{"formula": "the gas-phase reaction NbCl5(C2H4) → NbCl5 + C2H4", "xc": "PBE0-D3(BJ)", "Nb-C distance to the leaving ligand in the reactant [Å]": 2.977, "total Wiberg-Mayer bond order to the leaving ligand": 0.21, "Bader charge on the leaving ligand in the reactant [e]": 0.08, "electronic dissociation energy to unrelaxed fragments [kJ/mol]": 56}
{"formula": "gas-phase reaction Nb(tBu)F4 → NbF4 + tBu", "xc": "PBE0-D3(BJ)", "Nb-C distance to the leaving ligand in the reactant [Å]": 2.151, "total Wiberg-Mayer bond order to the leaving ligand": 0.84, "relaxed force constant of the bond that breaks [N/m]": 176, "Bader charge on the leaving ligand in the reactant [e]": -0.21, "electronic dissociation energy to unrelaxed fragments [kJ/mol]": 285}